Calculated properties

Crystal & Symmetry & Theory & Volume [Å3/atom] \\
\hline
Mn3Fe2CoNi3 & P4mm & r²SCAN & 12.1 \\
Zr$_6$In$_2$N & Fm$\bar{3}$m & r²SCAN & 20.3 \\
Ta$_2$Ni$_3$Be & P6$_3$/mmc & r²SCAN & 12.2 \\
BeZn$_2$P$_2$ & P4$_2$/nmc & r²SCAN & 16.5 \\